[PBE0-D4//rev-vdW-DF2] solid Ba(C14H23)2(thf) (C14H23 has SMILES CC(C)c1cc(C(C)C)c(C(C)C)[cH-]1), molecular crystal, space group C2/c, 2 formula units per primitive cell, hypothetical packing copied from the Sr analogue (remark: the same calculation in rev-vdW-DF2 missed its lab check on differences between like compounds): heat of sublimation at 298 K = 152.3 kJ mol⁻¹
[r2SCAN-D4//rev-vdW-DF2] solid Fe(tmeda)(hfac)2, molecular crystal, space group C2/c, 2 formula units per primitive cell (remark: the same calculation in rev-vdW-DF2 missed its lab check on differences between like compounds): heat of sublimation at 298 K = 115.3 kJ mol⁻¹